DFT results

## HfMo5 [Cmmm], on the lattice of VMo5
HSE06 hybrid DFT results
theoretical band gap: 0.00 eV

## C5H5N3O [P-1]
rVV10 results
theoretical band gap: 2.14 eV

## γ-CsPbI$_{3}$, ε$_{biax}$ = +1.5% in the (001) plane
PBEsol+D3(BJ) results
theoretical band gap: 2.38 eV

## Pb$_{4}$CdS$_{2}$Se$_{3}$ [R3m, #160]
DFT (PBEsol) results
theoretical band gap: 0.35 eV